Computed values

Within HSE06, the (100) surface of Ga2BN2P (space group Imm2) (6.4 Å film) is found to have a γ_surf of 1.1 J/m^2.
Within OFR2, Au3In (space group Fm-3m) is found to have an average DOS within approximately ±0.4 eV of the Fermi level of 0.285 states/eV per atom.
Neutral Fe_Sc in Fe4ScTa (space group F-43m) (24-atom supercell, referenced to the pure elements) was studied in SOGGA (remark: doubtful: it includes the strain energy of another functional's geometry), where its formation enthalpy equals 1.5 eV.
Sc6Sb3AsSe2 (space group C2/m) was studied in r2SCAN, where its lattice parameter along the a axis equals 6.935 Å, its lattice constant b equals 12.00 Å, its lattice constant c equals 6.986 Å, its density equals 5.253 g/cm³, its mean nearest-neighbour distance equals 2.784 Å and its β (conventional cell) equals 109.3 deg.
InAlS2 (space group Pnma) was studied in HSE06, where its direction-averaged hole mass m_h (harmonic mean) equals 0.422 m_e.
Within r²SCAN+rVV10, Ni_Pd (9-fold site) in CaGa6Pd4 (space group P-6m2) (substituted fraction x = 1/12) is found to have an energy of substitution of 0.3 eV.
Within HISS, the (110) surface of antifluorite CMg2 (t_film = 11.5 Å) is found to have an ionization potential (IP) of 4.4 eV.
The (010) surface of SiY3 (space group Pnma) (t_film = 9.0 Å) was studied in HSE06, where its WF equals 3.1 eV.
Neutral N_i in Al2NP (space group Pmn2_1) (32-atom simulation cell) was studied in LMBJ, where its computed width of the largest electronic gap close to E_F equals 0.927 eV and its computed ε(lowest unoccupied) − ε(highest occupied) equals 0.000 eV.
S3Sc8Se3Sn2 (space group C2/m) was studied in HSE06, where its mean atomic volume equals 20 Å³/atom.
A (110) thin film of HfNbSnTi (thickness ≈ 12 Å, Al substituted for the outermost Sn) was studied in rev-vdW-DF2, where its average DOS within approximately ±0.2 eV of the Fermi level equals 1.040 states/eV per atom.
In_Mg in MgPd6Ta (space group P4/mmm) (substituted fraction x = 1/4) was studied in r²SCAN+rVV10, where its average DOS within approximately ±0.4 eV of the Fermi level equals 0.387 states/eV per atom.